DFT results

Formula & Symmetry & Method & Result \\
\hline
K₂SbB₃O₈ & P2₁/c & r2SCAN & single-crystal elastic constant C46 13.3 GPa \\
Ba₃Au₂Ga₄ & C2/m & r2SCAN & single-crystal elastic constant C46 -0.3 GPa \\
AgZn5Al6 & Cmmm & r2SCAN & single-crystal elastic constant C11 173 GPa; single-crystal elastic constant C12 50.9 GPa; single-crystal elastic constant C13 49.2 GPa; single-crystal elastic constant C22 172 GPa; single-crystal elastic constant C23 49.9 GPa; single-crystal elastic constant C33 167 GPa \\
Ba₅Pd₂Sn & I4/mcm & r2SCAN & single-crystal elastic constant C11 37.0 GPa; single-crystal elastic constant C12 23.0 GPa; single-crystal elastic constant C13 17.5 GPa; single-crystal elastic constant C33 35.5 GPa; single-crystal elastic constant C44 13.8 GPa; single-crystal elastic constant C66 8.2 GPa \\